Computed values

- BaInP [Pnma], (100) surface, 11.4 Å film: SG4 (remark: doubtful: it includes the strain energy of another functional's geometry) γ_surf 0.80 J/m²
- PdTi5(110) surface [P4/mmm, tetragonal], 8.2 Å thick layer: HSE12s (remark: doubtful: it includes the strain energy of another functional's geometry) γ_surf 1.83 J/m²
- AgAu4(110) surface [C2/m, monoclinic], 6.9 Å thick layer: SevenNet-l3i5 (machine-learned potential) (remark: doubtful) γ_surf 0.91 J/m²
- Y3RuIn3Ge2 [P-62m], (10-10) surface, 6.3 Å film: PET-OMAD-S (machine-learned potential) γ_surf 1.13 J/m²